Computed values

crystal	case	functional	remark	result
non-crystalline In-Zn oxide of metal composition In:Zn = 1:1	In atom (bonded to 5 O; 3.56 Å from the defect) at interstitial H (charge -1; as H on metal; nearest metals Zn at 1.7 Å, In at 1.9 Å, Zn at 2.9 Å, Zn at 3.3 Å and Zn at 3.4 Å)	r2SCAN	such values missed their lab check, which had only other elements; a learned potential made the glass; usually not the lowest form at this charge; includes a lasting rearrangement of the glass	¹¹⁵In NMR quadrupolar coupling parameter C_Q -169 MHz; electric field gradient asymmetry parameter 0.58
a-In2O3	In atom (bonded to 5 O; 3.20 Å from the defect) at an O vacancy (charge +2; the missing O was bonded to 3 In; nearest metals In at 2.2 Å, In at 2.3 Å, In at 2.4 Å, In at 3.1 Å and In at 3.2 Å)	LAK on r2SCAN geometries	such values missed their lab check, which had only other elements; a learned potential made the glass	¹¹⁵In NMR quadrupolar coupling parameter C_Q -286 MHz